First-principles data

compound & space group & functional & result \\
\hline
Ba3ZnW2O9 & C2 & r²SCAN+U & mean Bader atomic volume of barium 21.2 Å3; mean Bader atomic volume of zinc 8.8 Å3; mean Bader atomic volume of tungsten 9.6 Å3; mean Bader atomic volume of oxygen 12.5 Å3 \\
orthorhombic YMgAlS4 & Imma, orthorhombic & r2SCAN meta-GGA & mean Bader atomic volume of yttrium 13.9 Å3; mean Bader atomic volume of magnesium 5.8 Å3; mean Bader atomic volume of aluminum 5.7 Å3; mean Bader atomic volume of sulfur 31.2 Å3 \\